First-principles data

When TiRb2TeO6 (space group R3) is calculated with r2SCAN shifted to the HSE06 gap, the refractive index at 589 nm (across c) is 1.91 and the refractive index at 589 nm (along c) is 1.82. When TcCoSr2O6 (space group P-1) is calculated with r2SCAN+U shifted to the HSE06 gap, the refractive index at 589 nm (at 35° from b) is 2.54, the refractive index at 589 nm (at 36° from a) is 2.82 and the refractive index at 589 nm (at 42° from c) is 3.02. We ran r2SCAN+rVV10 shifted to the HSE06 gap on La3CI5 (space group P-1) and found that its refractive index at 589 nm (at 41° from a) is 2.12, its refractive index at 589 nm (at 13° from b) is 2.48 and its refractive index at 589 nm (at 58° from c) is 2.95. When Co2CaKCl8 (space group P-1) is calculated with r2SCAN+U+rVV10 shifted to the HSE06 gap, the refractive index at 589 nm (at 20° from b) is 1.39, the refractive index at 589 nm (nearly perpendicular to the ab plane) is 1.55 and the refractive index at 589 nm (at 12° from a) is 1.76. When TaTlFr2O4 (space group Imm2) is calculated with r2SCAN+rVV10 shifted to the HSE06 gap, the refractive index at 589 nm (along a) is 1.94, the refractive index at 589 nm (along b) is 1.93 and the refractive index at 589 nm (along c) is 1.92. We ran r2SCAN+U shifted to the HSE06 gap on MoNdBa2O6 (space group C2/m) and found that its refractive index at 589 nm (at 25° from a) is 2.26, its refractive index at 589 nm (at 20° from b) is 2.27 and its refractive index at 589 nm (at 50° from c) is 2.32. We ran r2SCAN+rVV10 shifted to the HSE06 gap on C17H16INO2 (space group P21) and found that its refractive index at 589 nm (at 14° from a) is 1.82, its refractive index at 589 nm (along b) is 1.83 and its refractive index at 589 nm (at 26° from c) is 1.91. When HoBaIO6 (space group P312) is calculated with r2SCAN shifted to the HSE06 gap, the refractive index at 589 nm (across c) is 1.81 and the refractive index at 589 nm (along c) is 1.76. When MgNa4Si2Se6 (space group C2) is calculated with r2SCAN shifted to the HSE06 gap, the refractive index at 589 nm (nearly perpendicular to the bc plane) is 2.25, the refractive index at 589 nm (at 8° from c) is 2.35 and the refractive index at 589 nm (along b) is 2.40. When Mg2ScCr3S8 (space group R-3m) is calculated with r2SCAN shifted to the HSE06 gap, the refractive index at 589 nm (across c) is 2.72 and the refractive index at 589 nm (along c) is 2.68. We ran r2SCAN+U shifted to the HSE06 gap on NaTl2Ni2F7 (space group I4/mmm) and found that its refractive index at 589 nm (across c) is 1.80 and its refractive index at 589 nm (along c) is 1.78. We ran r2SCAN+rVV10 shifted to the HSE06 gap on Ba3Ge2P4 (space group C2/c) and found that its refractive index at 589 nm (at 9° from c) is 3.44, its refractive index at 589 nm (along b) is 3.49 and its refractive index at 589 nm (nearly perpendicular to the bc plane) is 3.73. We ran r2SCAN+rVV10 shifted to the HSE06 gap on ZnBeTe2 (space group Pmc21) and found that its refractive index at 589 nm (along a) is 2.83, its refractive index at 589 nm (along b) is 2.85 and its refractive index at 589 nm (along c) is 2.88. We ran r2SCAN shifted to the HSE06 gap on Cm(IO3)3 (space group P21/c) and found that its refractive index at 589 nm (along b) is 1.95, its refractive index at 589 nm (at 38° from c) is 2.00 and its refractive index at 589 nm (at 48° from a) is 2.05. We ran r2SCAN shifted to the HSE06 gap on VZnO3F (space group P2_1/m) and found that its refractive index at 589 nm (perpendicular to the bc plane) is 2.12, its refractive index at 589 nm (along b) is 2.33 and its refractive index at 589 nm (along c) is 2.37. When C3H14F5N (space group P-1) is calculated with r2SCAN+rVV10 shifted to the HSE06 gap, the refractive index at 589 nm (at 33° from b) is 1.39, the refractive index at 589 nm (at 35° from c) is 1.41 and the refractive index at 589 nm (at 58° from b) is 1.43. When NiBiCaO5 (space group P2_1/c) is calculated with r2SCAN+U shifted to the HSE06 gap, the refractive index at 589 nm (perpendicular to the bc plane) is 2.09, the refractive index at 589 nm (along c) is 2.20 and the refractive index at 589 nm (along b) is 2.29. When BiNi2Sc2Sb (space group Pm) is calculated with r2SCAN shifted to the HSE06 gap, the refractive index at 589 nm (along a) is 4.75, the refractive index at 589 nm (along b) is 4.77 and the refractive index at 589 nm (perpendicular to the ab plane) is 4.77. When BaTi6O13 (space group P-1) is calculated with r2SCAN shifted to the HSE06 gap, the refractive index at 589 nm (at 33° from c) is 2.32, the refractive index at 589 nm (at 50° from a) is 2.33 and the refractive index at 589 nm (at 58° from b) is 2.39. We ran r2SCAN shifted to the HSE06 gap on PmP3O9 (space group Cc) and found that its refractive index at 589 nm (along b) is 1.55, its refractive index at 589 nm (perpendicular to the ab plane) is 1.56 and its refractive index at 589 nm (along a) is 1.57. We ran r2SCAN+rVV10 shifted to the HSE06 gap on Bi2Au2KCs3 (space group Pm) and found that its refractive index at 589 nm (at 24° from a) is 2.83, its refractive index at 589 nm (along b) is 4.15 and its refractive index at 589 nm (at 45° from c) is 4.43. When CrIn2CdCl6 (space group I4/m) is calculated with r2SCAN+U+rVV10 shifted to the HSE06 gap, the refractive index at 589 nm (across c) is 2.05 and the refractive index at 589 nm (along c) is 2.13. We ran r2SCAN shifted to the HSE06 gap on Ra2HIO6 (space group Cm) and found that its refractive index at 589 nm (at 6° from a) is 1.83, its refractive index at 589 nm (along b) is 1.85 and its refractive index at 589 nm (nearly perpendicular to the ab plane) is 1.85. When SiSb (space group C2/m) is calculated with r2SCAN+rVV10 shifted to the HSE06 gap, the refractive index at 589 nm (at 12° from a) is 4.21, the refractive index at 589 nm (at 27° from c) is 4.32 and the refractive index at 589 nm (along b) is 4.52.